Calculated properties

We ran r2SCAN meta-GGA on Al12CrMg16 (R3m) and found that its average volume per atom is 19.5 A^3/atom.

When BrCl (Cmcm) is calculated with r2SCAN+rVV10, the average volume per atom is 28.1 A^3/atom.